Simulation summary

According to DD-RSH-CAM, interstitial titanium ($\mathrm{Ti_{i}}$) in ferroelectric orthorhombic HfO$_2$ (remark: a lower state may be missing; this method missed its lab check) has a highest stable charge q of 4 e and a lowest stable charge state of -2 e.
According to PBE0-D3(BJ)//ωB97X-D3(BJ), the gas-phase dissociative electron attachment e⁻ + SnHMe2 → SnMe2 + H⁻ (remark: not checked against measurements) has a 0 K thermochemical threshold energy of 1.36 eV.
According to scalar-relativistic r2SCAN, the Na + Hg system (two neutral atoms in free space) (minimum-energy electronic state among those found) has an energy spacing of the two most stable electronic configurations identified at an interatomic distance of 0.25 Å of 0.49 eV, an energy spacing of the two most stable electronic configurations identified at an interatomic distance of 0.3 Å of 0.47 eV, an energy spacing of the two most stable electronic configurations identified at an interatomic distance of 0.35 Å of 0.38 eV, an energy spacing of the two most stable electronic configurations identified at an interatomic distance of 0.4 Å of 0.84 eV, an energy spacing of the two most stable electronic configurations identified at an interatomic distance of 0.7 Å of 0.26 eV and an energy spacing of the two most stable electronic configurations identified at an interatomic distance of 0.8 Å of 0.21 eV.
According to rev-vdW-DF2, the reaction Al(N(CH3)3)* → Al* + N(CH3)3* on Al/Sc-terminated Al3Sc(111) (remark: this method puts whole depositions too far uphill) has a reaction energy with each species adsorbed separately of 0.03 eV.
According to r2SCAN meta-GGA, interstitially dissolved N at the Σ3 (111)[1-10] symmetric tilt grain boundary in CsCl-type RuAl (1.62 solute atoms/nm²) (remark: the solute's site lies off the boundary plane) has a shortest N-Al contact of 1.84 Å, a shortest N-Ru contact of 2.02 Å, a Bader-analysis charge state of the nitrogen solute (negative = electrons gained) of -1.74 e and an expansion normal to the boundary relative to the clean boundary of 0.10 Å.
At the DFT (PBEsol) level, W (bcc) sigma-5 (210)[001] symmetric tilt boundary containing N (1 solute atom per 0.90 nm²) (remark: the same calculation in r2SCAN missed its lab check) shows an E$_{seg}$ at the most stable segregation site, relative to an interstitial site in bulk W (negative if bound) of -2.84 eV.
According to HSE06 on r2SCAN geometries, an O atom (bonded to 4 Zn; 2.81 Å from the defect) at an O vacancy holding one H (charge -1; as H on metal; the missing O was bonded to 1 Ga and 3 Zn; nearest metals Zn at 1.5 Å, Zn at 1.6 Å, Zn at 1.8 Å, Zn at 2.0 Å and Zn at 3.3 Å) in a-GaZnO (Ga:Zn = 1:2) (remark: such values missed their lab check; a learned potential made the glass; metals trap two of the electrons, and in HSE06 such forms are almost never as stable as charge +1) has a ¹⁷O quadrupole coupling constant (C_Q) of 2.58 MHz.
According to r2SCAN with semicore states, an O atom (bonded to 3 Ga at 1.82 to 1.95 Å) (the lower in coupling of 2 such) in amorphous Ga$_2$O$_3$ (a-Ga$_2$O$_3$) (sample 2, generated by quenching, no defect introduced) (remark: such values missed their lab check; a learned potential made the glass) has a ¹⁷O quadrupole coupling constant (C_Q) of 4.41 MHz.
At the RPBE level, a substitutional nitrogen dopant ($\mathrm{N_{Ge}}$) in Ge (expt. lattice, q = 0, Td) (remark: the cell may be too small; may depend on the cell's size and k-points) shows a mean separation of the defect's nitrogen atom from 4 neighbouring germanium atoms of 2.134 Å.
At the PBE0-D3(BJ)/SMD//B3LYP-D4 with no outer waters level, the reaction [Ti(OH)$_4$(H$_2$O)$_2$] + C$_3$H$_7$NO$_2$ ⇌ [Ti(C$_3$H$_6$NO$_2$)(OH)$_3$(H$_2$O)] + 2 H$_2$O in aqueous solution (ligand, in any protonation state: β-alaninate) (remark: not checked against measurements, and ωB97M-V/SMD's mean absolute error on binding constants is 8.1 log units) shows a log K value for the reaction at 25 °C of 5.2.
According to r2SCAN meta-GGA, Ag on Ga's site in wurtzite GaN [P63mc] (net spin 1 μB at charge -1 and 0 μB at charge -2, in a metastable form at charge -1) (remark: such energies were too low in their lab check) has a vertical emission energy for recombination of a conduction band electron with the defect in charge state -1 of 0.42 eV, a vertical optical transition energy for electron ionization at q = -2 of 1.25 eV, an E$_{em}$^vert (h⁺ capture, initial q = -2) of 1.12 eV and a vertical photoionisation energy for hole release from charge state -1 of 1.94 eV.
At the HSE06 (relaxed in HSE06) level, one excess H2O in molecular or dissociated (2 OH) form in a-InGaZnO$_4$ with its density lowered to 4.75 g/cm³ (remark: a learned potential made the glass; not checked against measurements, and a related check on crystals missed) shows a standard deviation over sites beside voids of the energy as two hydroxyls less that as the whole molecule of 0.28 eV.
According to r2SCAN meta-GGA, an O atom (bonded to 1 In, 1 Ga and 2 Zn; 2.92 Å from the defect) at an O vacancy holding two H (charge +2; as one H on metal and a hydroxyl; the missing O was bonded to 3 In; nearest metals In at 1.8 Å, In at 2.5 Å, In at 2.7 Å, Zn at 3.3 Å and In at 3.5 Å) in amorphous In-Ga-Zn oxide (In:Ga:Zn = 3:1:1) (remark: such values missed their lab check; a learned potential made the glass) has a ¹⁷O quadrupole coupling constant (C_Q) of -3.18 MHz and an EFG asymmetry parameter η of 0.19.
At the r2SCAN meta-GGA level, Gd–Si co-doped polar o-phase ZrO$_2$ (Pca2_1) with Gd on 12.5% and Si on 6.25% of cation sites, compensated by vacancies on 3.12% of O sites (zero external stress, one Zr$_{26}$Gd$_4$Si$_2$O$_{62}$ SQS supercell, one domain, index 1 for the long axis and 3 for the polar axis, pointing along P relative to fluorite) (remark: not checked against measurements; the polar phase is strongly distorted) shows a second-order elastic constant C11 of 291 GPa, a second-order elastic constant C22 of 348 GPa, a second-order elastic constant C33 of 337 GPa, a second-order elastic constant C23 of 115 GPa, a second-order elastic constant C13 of 98 GPa and a second-order elastic constant C12 of 115 GPa.
According to r2SCAN+rVV10, the band of the umbrella of GeH3 bonded to Ge (one mode per cell) at the reacting site after the step GeH4(g) → GeH3* + H* (at neighbouring atoms of two dimers in one row (bare Ge and bare Ge)) on bare Si(001)-2×1 (cell area 2.4 nm²) (remark: not checked against measurements; this method's intensities are noisy on Si and Ge, and weak ones by twofold or more; the product may have lower forms) has a per-cell infrared absorption intensity for light polarized normal to the surface of 120 km/mol.
According to r2SCAN with HSE06 band edges, Si on O's site in cubic SrTiO3 [Pm-3m] (remark: the perfect host is probably unstable at 0 K; a charge may not be stable; a further charge may be stable) has a highest stable charge q of 6 e.